{"formula": "tetragonal Al2 As1 Sb1", "sg": "P-4m2", "xc": "optB88-vdW", "energy of mixing ΔE_mix (reference states: AlAs and AlSb, both in space group F-43m) [meV per atom]": 36.45}